{"formula": "diamond cubic silicon", "case": "(Au_Si + Sb_Si) complex, charge +1, spin 1/2, about Cs symmetry, nucleus: Si with 4 Si at 2.35 to 2.36 Å, 3.77 Å from the atom with the most spin, mean of 2 alike", "xc": "DD-PBE0 on HSE06 geometries", "remark": "the ground state is unsure; the isotropic part lacks core polarization", "isotropic ²⁹Si hyperfine coupling a [MHz]": -16.5, "axial ²⁹Si hyperfine coupling b (A∥ = a + 2b) [MHz]": -4.47}
{"formula": "corundum (aluminum oxide)", "case": "(Ge_Al + Zr_Al) complex, charge -1, spin 1/2, about C3 symmetry, nucleus: Al with 6 O at 1.79 to 1.99 Å, 2.99 Å from the atom with the most spin, mean of 3 alike", "xc": "HSE06 hybrid DFT", "quadrupole coupling eQVzz/h of ²⁷Al [MHz]": -4.63, "field-gradient asymmetry η": 0.82, "net spin on the atom (in its Voronoi cell) [electrons]": 0.001}
{"formula": "SiH3N(CH3)2 adsorbed on (111)-oriented, Ni/Si-terminated NiSi after prior adsorption of 8.6 CO per nm²", "case": "A = 1.16 nm²", "xc": "r2SCAN+rVV10//rev-vdW-DF2", "remark": "the same calculation in rev-vdW-DF2 missed its lab check on clean surfaces; the surface itself rearranges", "adsorption energy (negative if bound) [eV]": -0.48}
{"formula": "substitutional chlorine impurity at the Σ5 (210)[001] symmetric tilt grain boundary in face-centered cubic copper", "case": "Cl boundary coverage Γ = 1/(0.14 nm²), extension normal to the boundary at 0 K with the in-plane lattice clamped, bicrystal with 30 sites, least width 3.6 Å and 12 Å between adjacent boundaries, its length with clean boundaries defining zero strain", "xc": "r2SCAN meta-GGA", "distance between the Cl-Cu neighbours that the load stretches most (at 0% strain) [Å]": 2.60, "radius of the largest void, to the nearest nucleus (at 0% strain) [Å]": 2.0}
{"formula": "HfF4(-111) surface", "case": "reaction Hf* + 4 F* + 3 Hhfac(g) → Hf vacancy + HfF(hfac)3(g) + 3 HF(g) at a top Hf atom (originally bonded to 6 F), cell area 1.78 nm²", "xc": "rev-vdW-DF2//r2SCAN+rVV10", "remark": "r2SCAN+rVV10 missed its lab check on which materials etch", "overall reaction energy per atom removed [eV]": 2.09}
{"formula": "HfSiO4 (hafnium orthosilicate)", "sg": "#141", "case": "Bi_Hf defect, charge 0, spin 1/2, about D2d symmetry, nucleus: Si with 4 O at 1.62 to 1.63 Å, 3.03 Å from the atom with the most spin, mean of 2 alike", "xc": "HSE06 hybrid DFT", "net spin on the atom (in its Voronoi cell) [electrons]": 0.004, "net s spin on the atom (in its PAW sphere) [electrons]": -0.001, "net p spin on the atom (in its PAW sphere) [electrons]": -0.001, "net d spin on the atom (in its PAW sphere) [electrons]": 0.004}
{"formula": "HBr-modified Ge(100) (0.8 HBr nm⁻² added to the bare p(2×2) buckled-dimer surface)", "case": "recoil ejection of Br from the surface, primary knock-on atom Br in the topmost position, 1 Br–Ge bond to the slab, directed along the normal toward vacuum, 1.28 nm² cell, 0 K", "xc": "r2SCAN molecular dynamics", "remark": "not checked against measurements", "outward kinetic energy left to the Br once it has escaped (estimated after a recoil of 3.839 eV) [eV]": 0.10, "outward kinetic energy left to the Br once it has escaped (estimated after a recoil of 4.947 eV) [eV]": 1.37}
{"formula": "gas-phase dissociative ionization e⁻ + Pt(CO)2(NMe3) → Pt(CO)(NMe3) + CO⁺ + 2 e⁻", "xc": "B2GP-PLYP-D3(BJ)//ωB97X-D3(BJ)", "remark": "not checked against measurements", "thermochemical threshold energy at 0 K [eV]": 14.69}
{"formula": "interstitial H in amorphous In-Si oxide (In:Si = 5:1)", "case": "155-atom sample no. 1", "xc": "DD-PBE0 + transition-state theory with r2SCAN prefactors", "remark": "a learned potential made the glass; the activation energy is too high, to judge by measurements on In-Ga-Zn oxides", "activation energy of the defect's diffusivity (charge +1, 100 to 400 °C) [eV]": 1.09, "log10 of the diffusivity's Arrhenius prefactor in cm²/s (charge +1, 100 to 400 °C)": -2.0}
{"formula": "the gas-phase abstraction Nb(CH3)3Cl2 + O → Nb(CH2)(CH3)2Cl2 + OH", "xc": "transition-state theory with Eckart tunneling on PBE0-D3(BJ)//ωB97X-D3(BJ)", "remark": "not checked against measurements; the pair may be trapped as a complex", "log10 of the rate constant in cm³ molecule⁻¹ s⁻¹ (100 °C, high-pressure limit)": -11.4, "log10 of the rate constant in cm³ molecule⁻¹ s⁻¹ (200 °C, high-pressure limit)": -11.3, "log10 of the rate constant in cm³ molecule⁻¹ s⁻¹ (300 °C, high-pressure limit)": -11.2, "log10 of the rate constant in cm³ molecule⁻¹ s⁻¹ (400 °C, high-pressure limit)": -11.1}
{"formula": "reaction RhCp(CO)2* → Rh(cyclo[CCHCHCHCH])(CO)2* + H* on Si-terminated MnP-type RhSi(011) (axes b < a < c)", "xc": "harmonic transition-state theory on RPBE//rev-vdW-DF2", "remark": "an adsorbate's ring lies on the surface, and has nearly left its metal", "log10 of the backward rate constant in s⁻¹ (300 °C, per site at unit coverages)": -1.5}
{"formula": "amorphous In-Ga oxide (In:Ga = 2:1)", "case": "O atom (bonded to 3 In and 1 Ga; 2.91 Å from the defect) at interstitial H (charge -1; as a hydroxyl; nearest metals Ga at 2.4 Å, In at 2.6 Å, Ga at 2.8 Å, In at 3.0 Å and In at 3.1 Å)", "xc": "LAK on r2SCAN geometries", "remark": "such values missed their lab check; a learned potential made the glass; metals trap two of the electrons, and in HSE06 such forms are almost never as stable as charge +1", "quadrupole coupling C_Q of ¹⁷O [MHz]": 3.63}